Computed values

| Compound | System | Functional | Remark | Minimum Ir–Ir bond length [Å] | d_max(Ir–Ir) [Å] | Ir–C(ads) bond length [Å] |
|---|---|---|---|---|---|---|
| Ir(111), with a quarter layer of O in fcc hollows (2×2) | surface Ir atom (bonded to 9 Ir, and to C of the adsorbate; 1.1 Å below the adsorbate-free surface's top heavy atom) beside reacted COS (split into CO (on Ir) and S (on Ir)), coverage 0.98 per nm² | r2SCAN+rVV10 | other products may be lower | 2.70 | 2.84 | 1.84 |